Crystal	Space group	Theory	Wave-like tunneling fraction of the lattice thermal conductivity at 300 K from the Boltzmann transport equation with r2SCAN [%]	Lattice thermal conductivity anisotropy ratio κ_max/κ_min at 300 K (BTE, r2SCAN)	Smallest principal value of the lattice thermal conductivity tensor at 300 K from the Boltzmann transport equation with r²SCAN [W/mK]	Average phonon linewidth-to-frequency ratio at 300 K from the Boltzmann transport equation with r2SCAN [%]	r2SCAN direction-averaged lattice thermal conductivity κL at 300 K [W/mK]
CdMgGe2P4	#82	Boltzmann equation in r2SCAN	0.54	1.05	13.06	0.73	13.5